DFT results

Crystal, Space group, Case, Theory, Remark, Surface energy per unit area [J/m^2]
scandium monogermanide, #63, "(001) face, 9.3 Å film", DFT-PBE, doubtful: it includes the strain energy of another functional's geometry, 1.1
iron palladium, #194, "(10-10) face, 9.3 Å film", MEAM (force field), -, 1.8